Calculated properties

At the r2SCAN+D3(BJ) level, the zirconium tin platinum selenide ZrSnPt3Se10 [P3m1, No. 156] (at 6 GPa) shows a lowest optical phonon at the zone centre (negative if imaginary) of 27.83 cm⁻¹.
At the rVV10 level, GeScSbSe [P3m1, No. 156] shows a bulk modulus of 27 GPa.
At the HISS level, TaNb3AsBi3 [Pmm2, No. 25] (+1.2% uniaxial strain along [010]) shows a volume of 21.1 Å³ per atom.
According to MACE-MPA-0 (machine-learned potential), ordered TaAs1.25P0.75 [P1, No. 1] has a bulk modulus of 151 GPa.
At the GGA-PBEsol level, B2Ga2Al3Sb7 [R3m] shows an elastic constant C44 of 30.32 GPa, a Poisson's ratio (Hill average) of 0.267, a Vickers hardness (empirical estimate) of 5.017 GPa, a longitudinal speed of sound in a polycrystal of 4.548 km/s, a transverse speed of sound in a polycrystal of 2.565 km/s and an elastic Debye temperature of 287.9 K.
At the HSE level, intermetallic La4Cd3Ga [R-3m, No. 166] shows a density of states within about 0.2 eV of the Fermi level of 1.030 states/eV per atom.
According to HSE, the rubidium lanthanum bromide Rb3LaBr6 [C2/m, No. 12] (on the lattice of Rb3LaCl6) has a calculated smallest direct gap of 5.751 eV.
At the PET-OMAD-S (machine-learned potential) level, Si2S3O [C2] shows a transverse speed of sound in a polycrystal of 3.125 km/s and an elastic Debye temperature of 375.7 K.
According to HSE, barium digermanide (BaGe2) [P-3m1, No. 164] (on the lattice of BaSi2) has a density of states within about 0.2 eV of the Fermi level of 0.091 states/eV per atom.
According to N12, the strontium phosphide SrP3 [C2/m, No. 12] has a calculated smallest direct gap of 0.910 eV.
According to rVV10, intermetallic Ti2CrMn2Fe [C2/m, No. 12] (remark: doubtful) has a density of states within about 0.2 eV of the Fermi level of 0.964 states/eV per atom, a spin polarisation near the Fermi level of 10.71 % and a largest spin moment on one atom of 1.329 μB.
At the DFT-LDA level, CdMnTe2 [Pmm2] (remark: not the ground state) shows a mean electron mass of 2.98 electron masses.
According to DD-RSH-CAM, AlB3N4 [P-43m] (-1.5% uniaxial strain along [110], other dimensions held) has a calculated smallest direct gap of 5.726 eV.
According to PET-OMAD-S (machine-learned potential), ordered Sc0.5Al0.5N [Pmn21, No. 31] has a volume of 12.2 Å³ per atom.
At the optPBE-vdW level, the calcium titanium copper germanide CaTiCu2Ge [I-4m2, No. 119] (on the lattice of CaTiIr2Ge) shows a density of states within about 0.2 eV of the Fermi level of 0.612 states/eV per atom.
At the r²SCAN level, Ag2CdSiS2Se2 [Fmm2, No. 42] shows a hole mass (harmonic mean over directions) of 0.714 m_e.